First-principles data

[DFT-PBEsol] YFe11Si [P4/nmm]: formation energy = -0.12 eV/atom
[r2SCAN+rVV10] yttrium oxytelluride [#139]: formation energy = -3.30 eV/atom